First-principles data

Compound	Space group	Method	Remark	avg. NN distance at the Pb site (4 neighbors) [Å]
Pb4GeSn3	Cm	r²SCAN	-	2.913
PbZn3TeSe3	Pm	HSE06	-	2.949
PbGe2S6	Fdd2	PBEsol	doubtful	2.645
Zn2Pb2Bi3As	C2	r²SCAN	-	2.950